First-principles data

Task: estimate the GGA-PBEsol result for ScFe2In (Fm-3m).
Answer: wavenumber of the lowest-lying optical phonon at the Brillouin zone centre (negative if imaginary) 90.33 cm^-1

Q: What does GGA-PBEsol give for Ca4Po3Te (Pm-3m)?
A: The wavenumber of the lowest-lying optical phonon at the Brillouin zone centre (negative if imaginary) is 38.84 cm^-1 and the optical anisotropy Δn (ne − no) is 0.000.

Task: estimate the GGA-PBEsol result for K2TeBr4I2 (I4/m).
Answer: wavenumber of the lowest-lying optical phonon at the Brillouin zone centre (negative if imaginary) 18.46 cm^-1, average high-frequency dielectric constant 4.694, static refractive index n(0) averaged over directions 2.167 and optical anisotropy Δn (ne − no) 0.200

Task: estimate the r²SCAN result for Lu2Co2Al (Immm).
Answer: wavenumber of the lowest-lying optical phonon at the Brillouin zone centre (negative if imaginary) 93.02 cm^-1

Task: estimate the HSE06 result for V5Mo (P-3m1) (+2.4% (0001) biaxial strain).
Answer: wavenumber of the lowest-lying optical phonon at the Brillouin zone centre (negative if imaginary) 138.9 cm^-1

Task: estimate the SevenNet-0 (machine-learned potential) result for Ag2Ga2SSe3 (C2) (+1.6% (001) biaxial strain).
Answer: wavenumber of the lowest-lying optical phonon at the Brillouin zone centre (negative if imaginary) 33.88 cm^-1

Q: What does N12 give for Sc2O2S (P-3m1)?
A: The wavenumber of the lowest-lying optical phonon at the Brillouin zone centre (negative if imaginary) is 197.2 cm^-1, the average high-frequency dielectric constant is 6.432, the static refractive index n(0) averaged over directions is 2.536 and the optical anisotropy Δn (ne − no) is -0.021.

Task: estimate the PET-MAD-S 1.6 (machine-learned potential) result for CaMgZn2Ga (I-4m2).
Answer: wavenumber of the lowest-lying optical phonon at the Brillouin zone centre (negative if imaginary) 104.9 cm^-1

Task: estimate the HSE06 result for Y6TeO12 (R-3).
Answer: wavenumber of the lowest-lying optical phonon at the Brillouin zone centre (negative if imaginary) 117.9 cm^-1

Q: What does r²SCAN give for Y4AsP2Se (P2/m) (-1.5% (001) biaxial strain)?
A: The wavenumber of the lowest-lying optical phonon at the Brillouin zone centre (negative if imaginary) is 105.0 cm^-1.

Q: What does rev-vdW-DF2 give for Cd3HgSe2Te2 (P3m1)?
A: The wavenumber of the lowest-lying optical phonon at the Brillouin zone centre (negative if imaginary) is 14.18 cm^-1.

Q: What does GGA-PBEsol give for CdTlPSe (R3m)?
A: The wavenumber of the lowest-lying optical phonon at the Brillouin zone centre (negative if imaginary) is 33.79 cm^-1.

Task: estimate the GGA-PBEsol result for BaSrMgB2S6 (Cm) (+1% (100) biaxial strain).
Answer: wavenumber of the lowest-lying optical phonon at the Brillouin zone centre (negative if imaginary) -56.37 cm^-1, average high-frequency dielectric constant 5.326 and static refractive index n(0) averaged over directions 2.308

Task: estimate the r²SCAN result for InGa3PSb3 (P3m1) (-1% uniaxial strain along [0001]).
Answer: wavenumber of the lowest-lying optical phonon at the Brillouin zone centre (negative if imaginary) 30.82 cm^-1

Task: estimate the vdW-DF-cx result for MgAl2GeN4 (I-42m).
Answer: wavenumber of the lowest-lying optical phonon at the Brillouin zone centre (negative if imaginary) 273.6 cm^-1

Task: estimate the r²SCAN result for Au8SF6 (R-3).
Answer: wavenumber of the lowest-lying optical phonon at the Brillouin zone centre (negative if imaginary) 16.45 cm^-1